gaseous SbCl3(NHMe2), name: trichloro(dimethylamine)antimony | ωB97X-D3(BJ) | shortest Sb-Cl distance (center to ligand): 2.342 Å | longest Sb-Cl distance (center to ligand): 2.379 Å | Sb-N distance: 2.564 Å | smallest Cl-Sb-Cl angle: 92 degrees | largest Cl-Sb-Cl angle: 97 degrees | smallest Cl-Sb-N angle: 80 degrees